Calculated properties

compound  system  theory  remark  shortest bond length Pt-C [Å]  longest bond length Pt-C [Å]  bond length Pt-Ge (to the surface) [Å]  height above the adsorbate-free surface's top heavy atom [Å]
clean Si0.5Ge0.5(100)-p(2×2) with buckled dimers  Pt atom (in C8H13Pt; bonded to 3 C, and to Ge of the surface) of reacted Pt(MeCp)Me3 (split into C8H13Pt (on Ge and Si) and CH3 (on Si)), θ = 0.82 nm⁻²  r2SCAN+rVV10  one random arrangement of the alloy; other products may be lower  2.01  2.29  2.41  1.6